Simulation summary

Cu diffusion by exchange with a vacancy in niobium disilicide [P6₂22] (Nb sublattice, paired with V_Nb, rich limits at the elemental references or the onset of spontaneous vacancy formation, other compounds not considered) was studied in optB86b-vdW on r²SCAN geometries (remark: the same calculation in r2SCAN missed its lab check; an upper bound; diffusion in real samples may be far faster), where its Q with thermal equilibrium vacancies (Nb-rich limit) equals 7.82 eV and its Q with thermal equilibrium vacancies (Si-rich limit) equals 6.22 eV. Within PBEsol on HSE06 geometries, an As monovacancy next to a substitutional Si impurity at the Ga site in zinc-blende gallium monoarsenide (charge +1, spin 1/2, about Cs symmetry, nucleus: As with 4 Ga at 2.45 to 2.46 Å, 6.18 Å from the atom with the most spin, mean of 2 alike) (remark: this charge is never the stable one) is found to have a ⁷⁵As nuclear quadrupole coupling constant of 10.3 MHz and a net unpaired spin inside the atomic Voronoi polyhedron of 0.017 electrons. oxygen interstitial in melt-quenched amorphous InGaZnO₄ (270 K/ps) (at a site where it rests at charge 0 as a peroxide ion, with O bonded to Ga at 1.84 Å, Zn at 2.01 Å, and O bonded to In at 2.13 Å) was studied in HSE06 (relaxed in HSE06) (remark: a learned potential made the glass; not checked against measurements, and a related check on crystals missed; the RPA puts such levels lower in energy; one site in one model), where its E_c − ε(0/2-) equals 1.15 eV. A substitutional Cu impurity at the Si site in 3C-carborundum [F4̄3m] (3C polytype, charge -1, spin 1, about C3v symmetry, nucleus: Si with 4 C at 1.84 to 1.90 Å, 3.13 Å from the atom with the most spin, mean of 3 alike) was studied in PBEsol on HSE06 geometries, where its net unpaired spin inside the atomic Voronoi polyhedron equals 0.005 electrons. Within (RPA+rSE)@PBEsol//r²SCAN+rVV10, the reaction 1/2 H2(g) → H(surface) on initially bare GaN(10-10), after adsorbing 2.0 H per nm² (0.99 nm² cell) (remark: not checked against measurements) is found to have a mean ΔE_rxn from zero up to this coverage of -0.83 eV. Within harmonic transition-state theory on r²SCAN+rVV10//rev-vdW-DF2, the reaction Co(acac)2* → Co(acac)* + acac* on Si-terminated CoSi2(111) precovered with 6.1 Co per nm² (1.49 nm² cell, acac: acetylacetonate) (remark: the same calculation in rev-vdW-DF2 missed its lab check on clean surfaces' barriers; the barrier may be too high, as the path starts above the reactants' lowest state; may include the slab's own magnetism; may be too fast, as any rise to the separated fragments isn't counted; may be bound too weakly, as this method favours another spin) is found to have a log10 of the reactive sticking coefficient at 300 °C of 0.0. Within HSE06 on r²SCAN geometries, an O vacancy (charge +1) in a-InGaZnO (In:Ga:Zn = 10:1:1) (remark: not checked against measurements; a learned potential made the glass; such forms are almost never the stable ones; most sites may ionize in a larger cell; some sites ionize in HSE06) is found to have a square root of the second central moment of the full In, Ga and H EPR hyperfine pattern (mean over 11 sites) of 261.9 mT, a minimum standard deviation of the full EPR spectrum due to In, Ga and H hyperfine coupling among 11 sites of 44.7 mT, a maximum standard deviation of the full EPR spectrum due to In, Ga and H hyperfine coupling among 11 sites of 495.8 mT and a spread in overall ESR rms width from combined In, Ga and H hfs (1σ over 11 sites) of 157.4 mT. A substitutional C impurity at the N site next to a substitutional C impurity at the N site in boron nitride [F4̄3m] (charge -1, spin 1/2, about C2v symmetry, nucleus: B with 3 N at 1.56 to 1.59 Å and 1 C at 1.61 Å, 1.61 Å from the atom with the most spin, mean of 2 alike) was studied in hybrid DFT (HSE06) (remark: in a test radical the isotropic part was over 25% off the all-electron value), where its principal ¹¹B hyperfine coupling constant of smallest magnitude equals 32.7 MHz, its ¹¹B principal hyperfine component A_2 (intermediate in magnitude) equals 33.1 MHz, its principal ¹¹B hyperfine coupling constant with the largest absolute value equals 57.7 MHz and its core-polarization correction to the ¹¹B Fermi-contact hyperfine coupling equals -7.02 MHz. the cleavage of the Si–N bond of the silicon nitride cluster model Si(OH)₃-NHSi(OH)₃ by H₃PO₄ in aqueous solution (explicit solvation by 3 further H2O, 1 mol dm⁻³ etchant, by an associative mechanism) was studied in LC-ωPBE-D3(BJ)/SMD//B3LYP-D4 (remark: this method missed its lab check), where its G_rel of the 1st intermediate (adduct, T = 25 °C, referenced to separated reactants) equals 11.8 kJ/mol, its second-intermediate free energy referenced to the free reactants (adduct, 25 °C) equals 14.5 kJ/mol and its Gibbs energy of the third activated complex (breaking of the Si-N bond and transfer of H) minus that of the separated reactants at 25 °C equals 27.4 kJ/mol. Within DFT (r2SCAN), In located at the Σ5 (001) twist grain boundary of fcc Rh (lowest-energy site, one solute atom per 0.72 nm²) is found to have a distance from the In solute to the nearest Rh atom of 2.79 Å, a net Bader charge of the In solute of 0.79 e and an indium solute atomic volume from Voronoi analysis of 16.1 Å^3. the reaction AlCpCl2* → AlCpCl* + Cl* on Al/Cu-terminated θ-CuAl2(101) was studied in harmonic transition-state theory on r²SCAN+rVV10//rev-vdW-DF2 (remark: the same calculation in rev-vdW-DF2 missed its lab check on barriers), where its decadic logarithm of the forward rate coefficient in s⁻¹ at 200 °C equals 11.9, its decadic logarithm of the forward rate coefficient in s⁻¹ at 300 °C equals 12.1, its decadic logarithm of the forward rate coefficient in s⁻¹ at 400 °C equals 12.2, its 300 °C reverse rate constant per site at unit coverages, log10(k/s⁻¹) equals 11.9 and its log10 of the reactive sticking coefficient at 300 °C equals 0.0. Within optB88-vdW on rev-vdW-DF2 geometries, an ordered monolayer of the alkyne C6H10 (R-C≡CH → RCC* + ½ H2, R = butyl) on pristine (111) facet of Pt (3.75 molecules/nm², 1 per cell) (remark: not checked against measurements) is found to have a monolayer formation energy per molecule from the uncoated substrate and the vapor (negative values favorable) of -1.47 eV. Re migration by the interstitial mechanism in Ta2AlC [P63/mmc] was studied in RPBE on r²SCAN geometries (remark: not checked against measurements), where its migration barrier within the (001) plane equals 1.08 eV, its E_m (3D), upper bound equals 8.31 eV and its dissolution energy of Re at the rate-limiting saddle point (reference: bulk rhenium) equals 3.32 eV. gaseous Mg(NHMe)2 (name: bis(methylamido)magnesium) was studied in binary-encounter-Bethe (BEB) theory on G0W0 levels//ωB97X-D3(BJ) (remark: not checked against measurements), where its electron-impact TICS at 10 eV equals 0.703 Å², its electron-impact TICS at 12 eV equals 1.56 Å², its electron-impact TICS at 15 eV equals 3.27 Å², its electron-impact TICS at 20 eV equals 6.65 Å², its electron-impact TICS at 30 eV equals 11.2 Å² and its electron-impact TICS at 50 eV equals 14.6 Å². Within r²SCAN on r²SCAN+rVV10 geometries, a C atom (bonded to 3 H and C; 0.6 Å above the adsorbate-free surface's top heavy atom; one of 2 alike) of intact adsorbed AlEt3 on amorphous HfO₂ bearing 6.7 fluorine atoms per square nanometer (adsorption density 0.84 nm⁻²) (remark: one small patch, and a learned potential made the glass; the surface is metastable, as it has a lower form) is found to have a ground-state partial charge on C from Bader analysis of 0.01 e, a Bader charge on C in the core-hole state, including the charge of the hole of -1.09 e, a ΔN_Bader of the adsorbate (core-hole state minus ground state, overestimates charge transfer) of 0.12 and a spread of initial-state C 1s binding-energy shifts over like sites (maximum minus minimum) of 0.47 eV. The band of the torsion of OH bonded to Si (mixed with the bend of OH bonded to Zr; one mode per cell) at the reacting site before the step Zr-O-H* + Hf(NMe2)4 → Zr-O-Hf(NMe2)3* + HNMe2 (earlier: ZrCl4 binds at O-H and loses Cl as HCl, then H2O replaces the grafted group's Cl with OH, releasing HCl (three times)) on α-cristobalite SiO₂(101) slab bearing 4.9 single silanols (≡Si-OH) per square nanometer of surface (slab model with a cell area of 1.6 nm²) was studied in DFT (PBEsol) (remark: not checked against measurements; rough, from few k-points), where its integrated IR absorption intensity per cell, summed over both in-plane polarisations equals 39 km/mol. Within B2GP-PLYP-D3(BJ)//ωB97X-D3(BJ), the gas-phase dissociative electron attachment e⁻ + Mg(OH)(dmap) → Mg(dmap) + OH⁻ (dmap: 1-dimethylamino-2-propoxo) (remark: not checked against measurements) is found to have an E_th (thermochemical, 0 K) of 3.18 eV. Within hybrid DFT (HSE06), interstitial H near the Si₃N₄/Si(111) interface (2.4 Å into Si from interface 1, q=+1 bonding 1 Si, q=-1 bonding 1 Si, E_F at VBM(Si), H₂ molecule reservoir) (remark: one site in one model; not checked against measurements) is found to have an E_form(q = +1) of -0.32 eV, an E_form(q = 0) of 1.34 eV and an E_form(q = -1) of 2.26 eV. Within DFT (r2SCAN), a substitutional Cd impurity at the Si site in rhodium monosilicide [Pnma] is found to have a partial charge on cadmium from Bader analysis of 0.37 e, a μ(Cd) of 0 μ_B, a trace of the relaxation volume tensor of 8.5 Å^3, a shortest Cd-Rh interatomic distance of 2.58 Å and a shortest Cd-Si interatomic distance of 2.73 Å. An S atom (bonded to 4 Mo of the surface) of adsorbed atomic S on bare Mo(110) (coverage 0.89 per nm²) was studied in PBEsol ΔSCF on r²SCAN+rVV10 geometries, where its S 2p3/2 core-level binding energy relative to E_F (calibrated against one experimental peak) equals 161.80 eV. Interstitial P in zinc-blende ZnS [F-43m] was studied in DFT (r2SCAN) (remark: the spin is unsure; a lower state may be missing), where its unpaired-spin count for q = +3 equals 0.0, its unpaired-spin count for q = +2 equals 1, its unpaired-spin count for q = +1 equals 0.0, its unpaired-spin count for q = 0 equals 1, its unpaired-spin count for q = -1 equals 0.0 and its m_loc(P), q = +2, PAW-sphere projection equals 0.23 μ_B. MoN(PF₃)₃* dissociation to MoN(PF₃)₂* + PF₃* on β-Mo₂N(001) (Mo/N termination) was studied in harmonic transition-state theory on RPBE//rev-vdW-DF2, where its 300 °C reverse rate constant per site at unit coverages, log10(k/s⁻¹) equals 9.6. Within DFT (PBEsol), lanthanum-doped zinc blende ZnO, 8.33% of cation sites, with vacancy compensation on 4.17% of cation sites (zero external stress, random alloy modelled by one Zn₄₂La₄O₄₈ SQS) (remark: not checked against measurements) is found to have a relative energy with respect to the wurtzite phase of 3.7 meV per formula unit. sphalerite-structure AlN:(Be,Ti) with 25 at.% Be and 25 at.% Ti relative to all cations (zero external stress, random alloy modelled by one Al₂₄Be₁₂Ti₁₂N₄₈ SQS) was studied in DFT (LDA) (remark: not checked against measurements), where its relative energy with respect to the wurtzite phase equals 75.8 meV per formula unit. C on Si's site near the interface of SiO2 on the polar faces of 4H-SiC (1.4 Å into the 4H-SiC from interface 2, the C face, (000-1), of 4H-SiC against SiO2) was studied in hybrid DFT (HSE06) (remark: one site in one model; shallow levels aren't counted; includes a wider rearrangement of the stack), where its most stable defect charge state at the valence-band edge of 4H-SiC equals 2 e and its lowest-formation-energy charge state at the 4H-SiC conduction band minimum equals 0.00 e. Within DFT (r2SCAN), a Ga atom (bonded to 4 O; 3.71 Å from the defect) at interstitial H (charge -1; as H on metal; nearest metals In at 1.8 Å, In at 2.0 Å, Ga at 2.7 Å, In at 3.5 Å and In at 3.6 Å) in amorphous InGaO_x (In/Ga = 2/1) (remark: such values missed their lab check; a learned potential made the glass; usually not the lowest form at this charge; includes a lasting rearrangement of the glass) is found to have a C_Q (e²qQ/h) of ⁷¹Ga of 16.6 MHz and a η (EFG) of 0.62. MoOCl₄ at the mono-H-terminated Si(111) surface, one H per topmost Si (molecular adsorption, coverage 0.87 nm⁻²) was studied in RPBE-D3//r²SCAN+rVV10 (remark: not checked against measurements; the gap nearly closes, so it's sensitive to the cell and method), where its adsorption energy (negative if bound) equals -0.67 eV. An O atom (bonded to 1 In and 3 Zn at 1.94 to 2.16 Å) in amorphous In-Zn oxide (In:Zn = 1:3) (defect-free, quenched sample 6) was studied in LAK on r²SCAN geometries (remark: such values missed their lab check; a learned potential made the glass), where its C_Q(¹⁷O) equals -1.53 MHz. free-standing Janus WSSe ML (2H) containing Cr at one W site was studied in hybrid DFT (HSE06) (remark: such sites, shapes and spins missed their lab check), where its spin magnetic moment per supercell, charge state -2 equals 2 μ_B, its nearest-neighbour Cr–S distance in charge state -2 equals 2.33 Å and its Bader charge of the Cr atom in charge state -2 equals 1.23 e. interstitial H in amorphous In-Y oxide (In:Y = 5:1) (charge -1, with H bonded to In at 1.72 Å, Y at 2.19 Å, and 2.52 Å from the nearest O) was studied in DFT (r2SCAN) (remark: a learned potential made the glass; this method's wavenumbers just missed their lab check), where its maximum harmonic vibrational wavenumber of H equals 1934 1/cm and its net atomic charge of H from Bader analysis equals -0.45 e. Within TASK, interstitial O near the interface of SiO2 on Si0.75Ge0.25(001) strained to Si (0.1 Å into the Si0.75Ge0.25 from interface 1, bonded to 2 Si at charge 0, bonded to 2 Si at charge -2) (remark: one site in one model; its rebonding leaves an atom further out short of a bond; the same calculation in HSE06 missed its lab check) is found to have an effective correlation energy U_eff at charge state -1 of -2.82 eV. A Zn atom (with a share of the trapped electrons; neighbours O at 1.94, 2.11 and 2.26 Å; nearest metal Zn at 2.37 Å; 3.62 Å from the defect) at interstitial H (charge -1; as a hydroxyl; nearest metals Ga at 2.3 Å, Zn at 2.4 Å, Ga at 2.6 Å, Ga at 2.7 Å and Zn at 2.8 Å) in amorphous GaZnO_x (Ga/Zn = 1/2) was studied in LAK ΔSCF on r²SCAN geometries (remark: not checked against measurements; a learned potential made the glass; it may ionize in a larger cell; metals trap two of the electrons, and in HSE06 such forms are almost never as stable as charge +1; without the cell's charged background, about 0.2 eV higher per unit of positive charge), where its zinc 2p core-level binding energy minus its mean value in the film without defects equals -0.50 eV.